SrZrSb₂O₈ (#65); SevenNet-l3i5+D3(BJ) (machine-learned potential); arithmetic mean of the Voigt and Reuss shear moduli: 67.97 GPa; isotropic Young's modulus in the Voigt–Reuss–Hill (VRH) scheme: 178.0 GPa; highest Gamma-point phonon wavenumber of the calculated cell: 758.0 1/cm; VRH Poisson's ratio: 0.309; longitudinal sound speed in the polycrystalline material: 6.623 km s⁻¹; isotropic aggregate VS: 3.480 km s⁻¹